Computed values

Calculations on the V(Ga)–Sc(Ga) center in wurtzite GaN (P63mc, no. 186) (charge -2, spin 1/2, about C1 symmetry, nucleus: Ga with 4 N at 1.92 to 1.95 Å, 1.93 Å from the atom with the most spin) with HSE06 hybrid DFT (remark: the isotropic part lacks core polarization) yield a ⁶⁹Ga A-tensor eigenvalue of least magnitude of -90.4 MHz, a ⁶⁹Ga principal hyperfine coupling constant (second largest in magnitude) of -98.3 MHz and a ⁶⁹Ga A-tensor eigenvalue of largest magnitude of -102 MHz.